Crystal, Symmetry, Theory, "Sommerfeld coefficient γ, with spin-orbit coupling [mJ/(mol K²)]"
InPb3, Pm-3m, "PBEsol with the coupling to phonons, with spin-orbit coupling", 17.82